{"compound": "Ru(0001), with a full layer of H in fcc hollows versus amorphous SiO2 with 4.1 OH per nm²", "system": "initial uptake of MoCl5 after the inhibitor (dimethylamino)trimethylsilane (100 Pa; a layer with a one-molecule gap in each cell wherever it stays), gas-phase precursor at a pressure of 10 Pa", "method": "transition-state theory on optB88-vdW//r²SCAN+rVV10 (no better than guessing on published processes)", "remark": "r2SCAN+rVV10 missed its lab check on sticking probabilities; first steps on ideal surfaces, not a film's selectivity; one patch of a glass that a learned potential made; the limits are for a further step that takes 1 s or no time; the slab has a lower form; this approach missed its lab check on selectivity", "lower limit of log10 of the uptake rate on H-covered Ru over that on SiO2 (250 °C)": -4.4, "upper limit of log10 of the uptake rate on H-covered Ru over that on SiO2 (250 °C)": 3.0}